## La4Hg3Ga (space group R-3m)
DFT-PBEsol results
lowest zone-centre optic mode frequency (negative when imaginary): 33.78 1/cm

## Ca7Be (space group P-6m2)
DFT (LDA) results
remark: doubtful: it includes the strain energy of another functional's geometry
ΔE_mix vs. P63/mmc Be and P63/mmc Ca: 246.5 meV/atom

## LaTi2MgC (space group P4/mmm)
DFT-HSE06 results
E_f: -0.01 eV/atom

## GaB2N3 (space group P3m1)
DFT-HSE06 results
calculated energy band gap: 3.94 eV

## gallium niobate (space group F-43m)
DFT-PBEsol results
calculated energy band gap: 5.12 eV

## NaHg2GaTe4 (space group I-42m)
DFT-HSE06 results
E_f: -0.48 eV/atom

## In4NPAs2 (space group Amm2)
DFT-r2SCAN results
mass per unit volume: 5.618 g/cm3
average nearest-neighbor distance: 2.396 angstrom
lattice parameter a: 4.078 angstrom
b-axis lattice constant: 8.190 angstrom
unit cell dimension c: 11.58 angstrom
average distance from the In site to its first coordination shell: 2.411 angstrom

## Cu2Pt3 (space group P-3m1)
LAK results
E_f: 0.03 eV/atom